First-principles data

At the r2SCAN molecular dynamics level, one impact of a neutral 6.8 eV Xe atom on bare Pt(111) surface (30° off-normal incidence, aimed along a line 1.76 Å from one top-layer Pt atom and 1.02 Å from another, substrate temperature 0 K) (remark: not checked against measurements; one trajectory, not a mean) shows an exit energy of the reflected Xe of 2.75 eV, a Xe energy retention on reflection of 40.5 %, an exit angle of the scattered Xe from the surface normal of 48 deg and a change in flight direction of the Xe projectile on reflection of 103 deg.